B-doped GaN (P63mc, 1.39% of Ga sites substituted, 6.1×10²⁰ cm⁻³), neutral dopants on a regular lattice, r2SCAN cell of the dopant-free crystal, SOC off; r2SCAN meta-GGA (remark: not checked against measurements); number of free charge carriers in the host bands per impurity atom: 0.00
Zn2SnO4 (P4122) with 12.5% of the Sn sites occupied by Hf (1.5×10²¹ cm⁻³), neutral dopants on a regular lattice, r2SCAN cell of the dopant-free crystal, SOC off; r2SCAN meta-GGA (remark: not checked against measurements); number of free charge carriers in the host bands per impurity atom: 0.00
AlAs:Ge (F-43m, N_Ge = 3.4×10²⁰ cm⁻³, 1.56% of Al sites), neutral dopants on a regular lattice, r2SCAN cell of the dopant-free crystal, SOC off; r2SCAN meta-GGA (remark: not checked against measurements; one dopant per cell can't show mixed charge states); number of free charge carriers in the host bands per impurity atom: 0.00
InP (F-43m) with Y on 6.25% of the In sites (1.2×10²¹ cm⁻³), periodic array of neutral dopants, at the undoped r2SCAN+rVV10 lattice, no spin-orbit coupling; r2SCAN meta-GGA (remark: not checked against measurements); number of free charge carriers in the host bands per impurity atom: 0.00